DFT results

Task: estimate the PBEsol result for BaGeP2 [I-42d].
Answer: bulk modulus B 51 GPa

Task: estimate the PET-OMat-S (machine-learned potential) result for Hf4GaPbAs6 [I-42m].
Answer: bulk modulus B 102 GPa

Q: What does PBEsol give for Sr4As2N [I4/mmm]?
A: The bulk modulus B is 46 GPa.

Task: estimate the MACE-MPA-0 (machine-learned potential) result for AgNi4Zn5 [P4/mmm].
Answer: bulk modulus B 120 GPa

Task: estimate the HSE06 result for HfAl2 [Cmmm].
Answer: bulk modulus B 113 GPa

Task: estimate the PBEsol result for Ge9Si5 [R3m].
Answer: bulk modulus B 77 GPa

Q: What does PET-MAD-S 1.6 (machine-learned potential) give for Zn4HgS5 [R3m]?
A: The bulk modulus B is 70 GPa.

Task: estimate the MACE-MPA-0 (machine-learned potential) result for ScPtPdIn [F-43m].
Answer: bulk modulus B 120 GPa

Q: What does PBEsol give for Y4Te3SeF4 [Cm]?
A: The bulk modulus B is 63 GPa.

Q: What does PBEsol give for Fr2MnI2Cl4 [I4/mmm]?
A: The bulk modulus B is 13 GPa.

Task: estimate the PBEsol result for NaLiAu2F8 [C2/m].
Answer: bulk modulus B 28 GPa

Q: What does PET-OMat-S (machine-learned potential) give for LaAl4AgS8 [R3m]?
A: The bulk modulus B is 66 GPa.

Task: estimate the CAM-B3LYP result for CsRb2AsF6 [R3].
Answer: bulk modulus B 21 GPa

Q: What does PET-OMat-S (machine-learned potential) give for LaHfIr2 [P4/mmm]?
A: The bulk modulus B is 141 GPa.

Q: What does PET-OMAD-S (machine-learned potential) give for HfSnO4 [P21/m]?
A: The bulk modulus B is 153 GPa.

Q: What does PBEsol give for BaRuN [P42/mmc]?
A: The bulk modulus B is 104 GPa.

Task: estimate the PET-OMat-S (machine-learned potential) result for CsRbLi2S2 [P4mm].
Answer: bulk modulus B 18 GPa

Task: estimate the PET-MAD-S 1.6 (machine-learned potential) result for ordered Mg0.875Zn0.125 [Fm-3m].
Answer: bulk modulus B 40 GPa

Q: What does PBEsol give for CoPdNi2N [P4/mmm] (remark: not the ground state)?
A: The bulk modulus B is 240 GPa.

Task: estimate the PBEsol result for SrYAl4 [F-43m].
Answer: bulk modulus B 67 GPa

Task: estimate the PET-MAD-S 1.6 (machine-learned potential) result for GaSc3AlN5 [P1].
Answer: bulk modulus B 159 GPa

Task: estimate the PBEsol result for BaY2ZnSe5 [I4/mcm].
Answer: bulk modulus B 60 GPa

Task: estimate the PBEsol result for Na2ScMnSe4 [P2/m].
Answer: bulk modulus B 47 GPa

Q: What does SevenNet-0+D3(BJ) (machine-learned potential) give for CaZnOSe [P63mc]?
A: The bulk modulus B is 71 GPa.

Q: What does rVV10 give for VSCl [C2/m]?
A: The bulk modulus B is 39 GPa.

Q: What does PET-MAD-S 1.6 (machine-learned potential) give for HgInPSe [R3m]?
A: The bulk modulus B is 57 GPa.

Task: estimate the r2SCAN result for SrPbP [P4/nmm].
Answer: bulk modulus B 42 GPa

Q: What does SevenNet-0 (machine-learned potential) give for Al2Ge2O7 [C2/m]?
A: The bulk modulus B is 167 GPa.

Task: estimate the PBEsol result for Y3Zn2 [Cmmm].
Answer: bulk modulus B 51 GPa

Task: estimate the HSE06 result for ScZrN [P-6m2].
Answer: bulk modulus B 129 GPa

Task: estimate the BLYP result for ScRuNiIn [F-43m].
Answer: bulk modulus B 121 GPa

Task: estimate the PBEsol result for AuCd-type MoPt.
Answer: bulk modulus B 307 GPa